DFT results

crystal, space group, case, method, electron affinity (EA) [eV]
K2PtH4, P42/mnm, "(100) surface, 5.6 Å film", MS2, 1.36